First-principles data

MgO (space group Fm-3m), C on O's site, charge +4, atom: Mg with 5 O at 1.94 to 2.17 Å and 1 C at 2.14 Å, 2.1 Å from the defect by r2SCAN => ground-state q_Bader(Mg) 1.64 e, change in Mg Bader charge relative to the perfect crystal -0.03 e
(101) face of alpha-cristobalite SiO₂ carrying 4.9 hydroxyls per square nanometre as single silanols, Mg atom (in C6H18HfMgN3O; bonded to O and N, and to 2 O of the surface) of the adsorbed product of the step Mg-O-H* + Hf(NMe2)4 → Mg-O-Hf(NMe2)3* + HNMe2 (earlier: MgCp2 binds at O-H and loses Cp as CpH, then H2O replaces the grafted group's Cp with OH, releasing CpH), adsorption density 0.61 nm⁻² by r2SCAN on r2SCAN+rVV10 geometries (remark: the product may have lower forms) => ground-state partial charge on Mg from Bader analysis 1.67 e, Bader atomic charge q(Mg) in the core-hole final state, hole charge counted 2.28 e, screening electrons gained by the adsorbate with the core hole (Bader count, which overstates charge transfer) 0.18